First-principles data

At the r2SCAN ΔSCF level, an N atom (bonded to 6 Ti at 2.05 to 2.20 Å; bonded to the added Ti; in the electrode's outer plane) at Ti on Hf's site (2.1 Å into the amorphous HfO2 from the electrode's outer plane) in a stack of TiN(001)/a-HfO2/TiN(001) stack (remark: atoms' shifts narrowly missed their lab check; one small model of the interface; the stack has a lower, rebuilt form) shows a N 1s XPS peak position in binding energy (E_F = 0, calibrated to one measured peak) of 397.36 eV and a N 1s core-electron binding energy (CEBE) minus its mean inside the electrode without the defect of 0.23 eV.

At the r2SCAN ΔSCF on r2SCAN+rVV10 geometries level, an N atom (bonded to 2 C and In; accepting an H bond from O) of intact adsorbed In(NMe2)3 on a-InGaZnO4 functionalized with OH at 6.9 groups/nm² (surface coverage 0.86 nm⁻²) (remark: its lab check passed, but had no case like this; one small patch, and a learned potential made the glass; the surface is metastable, as it has a lower form) shows a N 1s core ionization energy (relative to the vacuum level of the surface with no adsorbate, calibrated using one experimental peak) of 403.50 eV.

According to PBEsol ΔSCF on r2SCAN+rVV10 geometries, a surface N atom (bonded to 3 Al, and to Si of the adsorbate; 0.1 Å above the adsorbate-free surface's top heavy atom) beside intact adsorbed SiH2I2 on clean (10-10)-oriented AlN surface (surface coverage 1.08 nm⁻²) (remark: its lab check passed, but had no case like this; at best metastable, as a reacted form is lower) has a N 1s core ionization energy (relative to the vacuum level of the surface with no adsorbate, calibrated using one experimental peak) of 402.31 eV and a N 1s CLS relative to the substrate component of 0.96 eV.

At the PBEsol ΔSCF on r2SCAN+rVV10 geometries level, an N atom (bonded to 5 Cu of the surface) of adsorbed atomic N on clean Cu(100) (surface coverage 0.99 nm⁻²) shows a N 1s core-level binding energy (CLBE, Fermi-level reference, aligned to one measured peak) of 396.72 eV.